{"formula": "H_i close to the Ge(001)–GeO2 boundary", "case": "2.4 Å into the amorphous GeO2 from interface 1, bonded to 1 O at charge +1, bonded to 1 O at charge -1", "xc": "TASK", "remark": "one site in one model; one charge is only metastable; the H stays a proton, with its electrons on the stack's own atoms; its depth differs with its charge; the same calculation in HSE06 missed its lab check", "transition level above valence band of Ge (+1/0) [eV]": -0.76}
{"formula": "freestanding (100)-oriented tetragonal HfO2 (P42/nmc) thin film with a thickness of 8 cation layers", "case": "indexed on a 3.6 × 3.6 × 5.2 Å cell, in-plane lattice relaxed, with areas as cut, bare", "xc": "r²SCAN on r²SCAN+rVV10 geometries", "remark": "not checked against measurements; the film left that phase as it relaxed, and what it became depends on the search", "excess energy per surface area (mean of both faces, relative to the crystal) [J/m²]": 0.857, "energy relative to the bulk monoclinic (P21/c) phase [meV per cation]": 393.4, "magnitude of the difference between its faces' vacuum levels [eV]": 0.00}
{"formula": "layered hexagonal Al0.75Sc0.25N doped with 2.08 cat% B, held flat", "case": "stress-free, one quasi-random Al35Sc12BN48 cell", "xc": "r²SCAN+rVV10", "effective coordination number of Al": 4.5, "mean bond length of Al [Å]": 1.959, "effective coordination number of Sc": 4.8, "mean bond length of Sc [Å]": 2.106, "effective coordination number of B": 3.0, "mean bond length of B [Å]": 1.565}
{"formula": "SiO2-covered Si3N4 (model 2)", "case": "Si atom (bonded to 1 O at 1.64 Å and 3 N at 1.74 to 1.81 Å; 0.9 Å into the amorphous Si3N4 from the interface) in a stack", "xc": "hybrid DFT (HSE06)", "remark": "one small model of the interface", "intrinsic-atomic-orbital (IAO) charge of Si (ground state) [e]": 1.56}
{"formula": "bare Ru(0001)", "case": "reaction Ru(dmbd)(CO)3 → Ru(dmbd)(CO)3* (between the inhibitors; Ru(dmbd)(CO)3 = tricarbonyl(2,3-dimethylbutadiene)ruthenium) at a full inhibitor layer of butanal (bound by butanal → C4H7O* + ½ H2; 3.8 per nm²), less one molecule per cell,, 1.57 nm² cell, gas at 10 Pa", "xc": "transition-state theory on rev-vdW-DF2//r²SCAN+rVV10", "remark": "not checked against measurements; from a constrained structure, not a true saddle; the inhibitors move aside, over an unknown barrier; the top may be a constrained point on the way into the layer; with estimated vibrations", "log10 of the net rate per site in s⁻¹, ignoring competing reactions (150 °C)": -10.1, "log10 of the net rate per site in s⁻¹, ignoring competing reactions (250 °C)": -8.6, "log10 of the net rate per site in s⁻¹, ignoring competing reactions (350 °C)": -7.6}
{"formula": "amorphous SiO2 with 4.1 OH per nm²", "case": "etch step (*O)SiF3 + H2S(g) → *OH + SiF3(SH)(g) (H2S breaking the last Si-O back bond; once the site has reacted with 2 HF), at the Si that starts bonded to F at 1.56, F at 1.57, F at 1.57 and O at 1.60 Å, whose 1.60 Å bond breaks, 1.45 nm² cell", "xc": "HSE06-D3(BJ)//r²SCAN+rVV10 with a CCSD(T) cluster correction", "remark": "not checked against measurements; a better way to the gas may need less; one patch of a glass that a learned potential made; one site of one small amorphous model; the surface is metastable, as it has a lower form", "desorption energy of the gaseous product [eV]": 0.52}
{"formula": "a-InGaZnO4 at a low density of 4.75 g/cm³", "case": "O atom (bonded to 1 Ga and 2 Zn at 1.77 to 1.96 Å), defect-free, quenched sample 7", "xc": "DFT (r2SCAN)", "remark": "such values missed their lab check; a learned potential made the glass", "quadrupole coupling C_Q of ¹⁷O [MHz]": -4.43, "field-gradient asymmetry η": 0.82}
{"formula": "a Si dangling bond (backed by three O) near the interface of SiO2 on Si(001) (model 2)", "case": "2.6 Å into the amorphous SiO2 from interface 1, total charge 0, reaction: Si-H + HF → Si-F + H2", "xc": "RPBE", "remark": "one path at one site in one model; not checked against measurements", "forward barrier [eV]": 1.75, "reverse barrier [eV]": 2.71, "reaction energy (final less initial state) [eV]": -0.96}
{"formula": "MgCp2 adsorbed on θ-TaN(0001), with a full layer of NH in the places of the next N", "case": "coverage 1.12 per nm², intact", "xc": "vdW-DF2", "remark": "not checked against measurements; an idealized termination", "adsorption energy (negative if bound) [eV]": -0.50}
{"formula": "clean α-Al2O3(0001) surface", "case": "O atom (bonded to H and C, and to Al of the surface) of intact adsorbed iPrOH, coverage 0.73 per nm²", "xc": "r²SCAN ΔSCF on r²SCAN+rVV10 geometries", "remark": "not checked against measurements", "core-level O 1s binding-energy shift (relative to O bonded to H and C in gaseous iPrOH) [eV]": 1.29, "initial-state part of the O 1s shift (relative to O bonded to H and C in gaseous iPrOH) [eV]": 2.50, "final-state (screening) part of the O 1s shift (relative to O bonded to H and C in gaseous iPrOH) [eV]": -1.21}
{"formula": "isolated neutral H–Zr atom pair", "case": "lowest electronic state found", "xc": "scalar-relativistic r²SCAN", "energy of the next electron configuration found above the lowest (1.2 Å apart) [eV]": 0.02, "energy of the next electron configuration found above the lowest (1.3 Å apart) [eV]": 0.05, "energy of the next electron configuration found above the lowest (1.4 Å apart) [eV]": 0.05, "energy of the next electron configuration found above the lowest (1.5 Å apart) [eV]": 0.05}
{"formula": "a free-standing (112) film of 6 cation layers cut from anatase (I41/amd) TiO2", "case": "with 3 HF taken up on each face per 29 Å² cell", "xc": "r²SCAN+rVV10", "remark": "not checked against measurements", "surface stress along the cell's 5.34 Å edge (positive if tensile) [N/m]": -0.70, "surface stress perpendicular to the cell's 5.34 Å edge (positive if tensile) [N/m]": 0.74, "magnitude of the shear surface stress along the cell's 5.34 Å edge [N/m]": 0.00}
{"formula": "BaNi2Al9", "sg": "P6/mmm", "case": "r2SCAN structure", "xc": "r²SCAN with spin–orbit coupling + Boltzmann transport with a constant mean free path", "remark": "the same calculation in r2SCAN missed its lab check; a component's sign depends on the scattering that is assumed", "ordinary weak-field Hall coefficient at 295 K (negative if electron-like) (field along a) [×10⁻¹⁰ m³/C]": -1.17, "ordinary weak-field Hall coefficient at 295 K (negative if electron-like) (field along c) [×10⁻¹⁰ m³/C]": 2.83, "ordinary weak-field Hall coefficient at 295 K (negative if electron-like) (averaged over directions) [×10⁻¹⁰ m³/C]": 0.164}
{"formula": "Si", "case": "iridium at an interstitial site (Ir_i), in its lowest form at each charge", "xc": "DFT (r2SCAN)", "lowest principal value of the elastic dipole (positive if it expands the crystal) (charge 0) [eV]": 4.6, "middle principal value of the elastic dipole (positive if it expands the crystal) (charge 0) [eV]": 6.3, "highest principal value of the elastic dipole (positive if it expands the crystal) (charge 0) [eV]": 10.4}
{"formula": "V_O defect in amorphous In-Ga oxide, In/Ga = 1/2", "case": "180-atom sample no. 5", "xc": "DD-PBE0", "remark": "a learned potential made the glass; not checked against measurements", "transition level below conduction band (+2/0, between each charge's most stable site) [eV]": 0.23}
{"formula": "Si2H6* → SiH3SiH2* + H* on Mo(110) precovered with 2.9 (CH3)3CN/nm²", "case": "1.75 nm² cell", "xc": "RPBE//rev-vdW-DF2", "remark": "not checked against measurements; it may split as it lands; an adsorbed state may be short-lived", "reaction energy (each species adsorbed separately) [eV]": -1.80}
{"formula": "cluster of 6 Pt atoms on a 1L h-BN sheet", "case": "lowest form found, unreacted with the surface", "xc": "DFT-PBEsol", "remark": "the same calculation in r2SCAN+rVV10 missed its lab check; a cluster changed between flat and heaped in this method; the flat form isn't level", "binding energy per atom against isolated adatoms (positive if bound) [eV]": 2.03, "energy to detach one atom as an isolated adatom [eV]": 3.22, "energy per atom relative to the bulk metal [eV]": 2.28, "energy to split into adsorbed clusters of 4 and 2 atoms [eV]": 4.15, "energy to split into adsorbed clusters of 3 and 3 atoms [eV]": 3.84}
{"formula": "wurtzite Ga0.75Sc0.25N with Lu on 16.7% of the cation sites", "case": "stress-free, one quasi-random Ga28Sc12Lu8N48 cell", "xc": "hybrid DFT (HSE06)", "remark": "the same calculation in r2SCAN+rVV10 missed its lab check", "optical permittivity perpendicular to c": 5.43, "optical permittivity along c": 5.59}
{"formula": "Al(acac) adsorbed on Al-terminated RuAl(100)", "case": "acac: acetylacetonate", "xc": "r²SCAN+rVV10//rev-vdW-DF2", "remark": "the same calculation in rev-vdW-DF2 missed its lab check", "formation energy (against Al(s), CH4(g), H2O(g) and H2(g)) [eV]": 3.57}
{"formula": "amorphous In-Ga-Zn oxide (In:Ga:Zn = 1:1:4)", "case": "O vacancy holding two H (charge +1; as two H on metals; the missing O was bonded to 2 In and 2 Zn; nearest metals Zn at 2.0 Å, In at 2.0 Å, Zn at 2.2 Å, In at 2.9 Å and Ga at 3.0 Å)", "xc": "hybrid DFT (HSE06)", "remark": "not checked against measurements; a learned potential made the glass; the structure isn't a minimum in HSE06", "energy relative to the mean of the two neighbouring charge states (positive if this form is never stable) [eV]": 2.20}
{"formula": "ZrO2:Al,Ta (6.25 and 6.25 cat%, respectively) in the monoclinic P21/c phase", "case": "clamped to the polar phase's (001) plane at 0% biaxial strain, in its own lowest orientation, one quasi-random Zr28Al2Ta2O64 cell", "xc": "r²SCAN+rVV10", "remark": "not checked against measurements", "computed band gap (counting any defect levels) [eV]": 4.0}
{"formula": "shorted thin-film capacitor of wurtzite-structured Al0.75Sc0.25N(0001) with Ta-terminated TaC(111) as top and bottom electrodes", "case": "8 cation planes thick, ordered alloy with zigzag chains of the rarer cation, rock-salt TaC strained to fit the film, abrupt single-domain model, at the interface that the polarization points away from", "xc": "r²SCAN+rVV10", "remark": "not checked against measurements", "areal density of contacts from the film's Al to the electrode's Ta [per nm²]": 25.1, "shortest length of contacts from the film's Al to the electrode's Ta [Å]": 3.21, "mean length of contacts from the film's Al to the electrode's Ta [Å]": 3.23}
{"formula": "gas-phase reaction PdI2 → PdI + I", "xc": "PBE0-D3(BJ)", "Pd-I distance to the leaving ligand in the reactant [Å]": 2.460, "total Wiberg-Mayer bond order to the leaving ligand": 0.81, "relaxed force constant of the bond that breaks [N/m]": 184, "Bader charge on the leaving ligand in the reactant [e]": -0.08, "electronic dissociation energy to unrelaxed fragments [kJ/mol]": 202}
{"formula": "SiHCl3 adsorbed at the fluorinated (10-10) face of wurtzite ZnO, 11.9 F per square nanometre", "case": "coverage 0.75 per nm², reacted: split into SiHCl2 (on O) and Cl (on Zn), 1 Si-Cl bond opened", "xc": "r²SCAN+rVV10", "remark": "not checked against measurements; the surface is metastable, as it has a lower form; other products may be lower", "reactive adsorption energy from the gas (negative if exothermic) [eV]": -1.78}
{"formula": "4H-SiC", "sg": "P63mc", "case": "titanium atom occupying a silicon lattice site adjacent to oxygen at an interstitial site (Ti_Si–O_i), 4H polytype, charge -2, Cs symmetry, atom: the defect's O, with 3 Si and 1 Ti as neighbours", "xc": "DFT (r2SCAN)", "on-site force constant (stiffest axis, with all other atoms held) [eV/Å²]": 27.1, "on-site force constant (middle axis, with all other atoms held) [eV/Å²]": 21.7, "on-site force constant (softest axis, with all other atoms held) [eV/Å²]": 19.5}
{"formula": "perovskite SrTiO3 with 1 Ti replaced by Zr in a supercell of 4 formula units", "case": "(001) film at -1% biaxial strain, space group P1, pseudocubic axes a ≤ b", "xc": "DFT (LDA)", "remark": "not checked against measurements; for one orientation of the dopants; the cell is polar, so this may be a frozen ferroelectric's response; omits the quantum motion that keeps real SrTiO3 non-polar; includes local shifts around the defects", "ionic polarization from formal charges [μC/cm²]": 9.0}
{"formula": "gaseous Ge(OH)(dmap)", "case": "name: (1-dimethylamino-2-propoxo)(hydroxo)germanium", "xc": "ωB97X-D3(BJ)", "Hirshfeld charge on the Ge atom [e]": 0.23, "Hirshfeld charge on the hydroxo ligand [e]": -0.23, "Hirshfeld charge on the 1-dimethylamino-2-propoxo ligand [e]": 0.01}
{"formula": "acetic acid/Ni(111) adsorption system with a clean substrate surface", "case": "coverage 1.20 per nm², intact", "xc": "rev-vdW-DF2", "shortest bond from adsorbate O to surface Ni [Å]": 1.98}
{"formula": "gaseous RhS", "case": "name: rhodium monosulfide", "xc": "r²SCAN-D4//ωB97X-D3(BJ)", "remark": "the doublet is spin-contaminated, so the true gap may differ much", "electronic energy of the doublet relative to the quartet [eV]": 0.13}
{"formula": "monoclinic YAl3N4", "sg": "Cm", "case": "chromium atom occupying an yttrium lattice site (CrY), an ordered alloy", "xc": "DD-RSH-CAM", "distance from the Cr atom to its nearest neighbour, N (charge -1) [Å]": 2.06, "displacement of the Cr atom from the lattice site (charge -1) [Å]": 0.09}
{"formula": "dissociation step MoO(NH)Cl3(ad) → MoOCl3(ad) + NH(ad) on β-Mo2N(001) with mixed Mo/N termination", "xc": "harmonic transition-state theory on rev-vdW-DF2", "remark": "this method missed its lab check on barriers", "log10 of the forward rate constant in s⁻¹ (200 °C)": 1.9, "log10 of the forward rate constant in s⁻¹ (300 °C)": 3.9, "log10 of the forward rate constant in s⁻¹ (400 °C)": 5.3, "log10 of the backward rate constant in s⁻¹ (300 °C, per site at unit coverages)": -2.6}
{"formula": "β-Si3N4(0001) slab carrying 6.0 OH and 6.0 NH surface groups per nm²", "case": "inhibitor layer of bis(dimethylamino)dimethylsilane (bound by SiMe2(NMe2)2 + H* → SiC4H12N* + C2H7N), 1.50 nm² cell", "xc": "rev-vdW-DF2//r²SCAN+rVV10", "remark": "r2SCAN+rVV10 missed its lab check on layers' densities and losses; the slab has a lower form", "reaction energy per added molecule (from 0 to 0.7 per nm²) [eV]": -1.08, "reaction energy per added molecule (from 0.7 to 1.3 per nm²) [eV]": -1.01, "reaction energy per added molecule (from 1.3 to 2 per nm²) [eV]": -1.03, "reaction energy per added molecule (from 2 to 2.7 per nm²) [eV]": 0.40}